harmonic transition-state theory on r2SCAN+rVV10//rev-vdW-DF2 run on CH₃C* + O* -> CH₂C* + OH* on Ru (0001) (remark: the same calculation in rev-vdW-DF2 missed its lab check on barriers) finished: log10 of the forward rate constant in s⁻¹ at 200 °C, per site at unit coverages = -4.3, log10 of the forward rate constant in s⁻¹ at 300 °C, per site at unit coverages = -1.4, log10 of the forward rate constant in s⁻¹ at 400 °C, per site at unit coverages = 0.6, log10(k_rev/s⁻¹) at 300 °C, per site at unit coverages = 4.4
harmonic transition-state theory on RPBE//rev-vdW-DF2 run on CH₂CHCH₂* + O* -> CH₂CHCH* + OH* on Mo (110) finished: log10 of the forward rate constant in s⁻¹ at 200 °C, per site at unit coverages = -0.9, log10 of the forward rate constant in s⁻¹ at 300 °C, per site at unit coverages = 1.6, log10 of the forward rate constant in s⁻¹ at 400 °C, per site at unit coverages = 3.3, log10(k_rev/s⁻¹) at 300 °C, per site at unit coverages = 8.2